Calculated properties

According to HSE06, an N vacancy near the pseudomorphic Al0.5Ga0.5N/GaN(0001) interface (d = 6.1 Å from interface 2 into GaN, (000-1) N-face of GaN abutting Al0.5Ga0.5N, NN: 4 Ga) (remark: one site in one model; this method missed its lab check) has a defect level above the GaN VBM for a change of charge from 0 to -1 with atoms frozen in the initial-state geometry of 3.84 eV, a Franck-Condon relaxation energy in charge state -1 after the vertical transition from 0 of 0.68 eV, a defect level above the GaN VBM for a change of charge from -1 to 0 with atoms frozen in the initial-state geometry of 2.40 eV, a Franck-Condon relaxation energy in charge state 0 after the vertical transition from -1 of 0.76 eV and a ΔQ between the relaxed geometries of charge states 0 and -1 of 3.0 amu^½ Å.
At the HSE06 level, interstitial H at the interfaces of Si3N4 on both polar surfaces of GaN (N-face (000-1) GaN/Si3N4 interface 2, 2.5 Å on the GaN side, bonded to 1 N in charge state +1, to 2 Ga in charge state -1) (remark: one site in one model; a metastable level; the H stays a proton, with its electrons on the stack's own atoms; this method missed its lab check; includes rebonding) shows a defect level above the GaN VBM for a change of charge from -1 to 0 with atoms frozen in the initial-state geometry of 0.86 eV, a Franck-Condon relaxation energy in charge state 0 after the vertical transition from -1 of 1.94 eV and a ΔQ between the relaxed geometries of charge states 0 and -1 of 10.4 amu^½ Å.
At the HSE06 level, interstitial H at the interfaces of SiO2 on both polar surfaces of GaN (N-face (000-1) GaN/SiO2 interface 2, 4.8 Å on the GaN side, bonded to 1 N in charge state +1, to 3 Ga in charge state -1) (remark: one site in one model; one charge is only metastable; this method missed its lab check; includes rebonding) shows a defect level above the GaN VBM for a change of charge from 0 to +1 with atoms frozen in the initial-state geometry of 0.05 eV, a Franck-Condon relaxation energy in charge state +1 after the vertical transition from 0 of 3.63 eV and a ΔQ between the relaxed geometries of charge states +1 and 0 of 8.3 amu^½ Å.
At the HSE06 level, a Ga vacancy near the interface of Al2SiO5 on GaN(0001) (0.8 Å into the GaN from interface 1, the Ga face, (0001), of GaN against Al2SiO5, at a site bonded to 3 N + 1 O) (remark: one site in one model; a metastable level; the defect moves or rebonds away from this site; includes a wider rearrangement of the stack; not converged with the cell's size; this method missed its lab check; includes rebonding) shows a defect level above the GaN VBM for a change of charge from +2 to +1 with atoms frozen in the initial-state geometry of 3.29 eV, a Franck-Condon relaxation energy in charge state +1 after the vertical transition from +2 of 2.06 eV, a defect level above the GaN VBM for a change of charge from +1 to +2 with atoms frozen in the initial-state geometry of -0.10 eV, a Franck-Condon relaxation energy in charge state +2 after the vertical transition from +1 of 1.33 eV and a ΔQ between the relaxed geometries of charge states +2 and +1 of 17.6 amu^½ Å.